| Crystal | System | Method | Remark | Intensity-weighted mean harmonic frequency [cm-1] |
|---|---|---|---|---|
| α-quartz SiO2(10-10) surface with 7.6 vicinal silanols/nm² | band of the umbrella of CH3 bonded to Si (3 modes per cell) at the reacting site after the step O-H* + SiMe3(NMe2) → O-SiMe3* + HNMe2, cell area 1.3 nm² | GGA-PBEsol | such values missed their lab check in r2SCAN+rVV10; the product may have lower forms | 1213 |